DFT results

The (110) surface of 3C-silicon carbide (F$\bar{4}$3m, cubic) (9.3-Å-thick slab passivated with hydrogen) was studied in HSE06@PBE, where its calculated direct band gap equals 2.971 eV. Experimentally, bulk SiC (3C, F-43m) has a smallest direct gap of 6.0 eV (298 K).

A slab cut parallel to the (001) plane of barium chloride (BaCl$_{2}$) (approx. thickness 9 Å, F instead of the outermost Cl) was studied in DFT (PBEsol), where its calculated direct band gap equals 4.909 eV.